How well do first-principles methods describe Hg2Cd (I4/mmm)?

### Lattice constant c
| source | value | notes |
|---|---|---|
| PBE | 15.07 Å | calculated |
| expt. | 8.607 Å | MoSi2 type |

### Lattice constant a
| source | value | notes |
|---|---|---|
| PBE | 3.137 Å | calculated |
| PBEsol | 3.932 Å | calculated |
| expt. | 3.965 Å | C11b |
| expt. | 3.966 Å | MoSi2 type |